Simulation summary

Within hybrid DFT (HSE06), the O(C)–Ge(C) complex in cubic diamond (C) (charge +1, spin 1/2, about Cs symmetry, nucleus: C with 4 C at 1.48 to 1.55 Å, 1.48 Å from the atom with the most spin, mean of 2 alike) is found to have an isotropic ¹³C hyperfine coupling a of -26.9 MHz, an axial ¹³C hyperfine coupling b (A∥ = a + 2b) of 1.44 MHz, a net spin on the atom (in its Voronoi cell) of 0.000 electrons, a net s spin on the atom (in its PAW sphere) of -0.004 electrons and a net p spin on the atom (in its PAW sphere) of -0.015 electrons. Within r2SCAN on HSE06 geometries, a Re(Si) center in 4H-SiC (space group P63mc) (4H polytype, charge +2, spin 1/2, on the quasi-cubic site of Si, about C1 symmetry, nucleus: C with 3 Si at 1.92 to 1.96 Å and 1 Re at 1.95 Å, 1.95 Å from the atom with the most spin) (remark: in a test radical the isotropic part was over 25% off the all-electron value) is found to have an isotropic ¹³C hyperfine coupling a of -11.7 MHz and an axial ¹³C hyperfine coupling b (A∥ = a + 2b) of 3.51 MHz.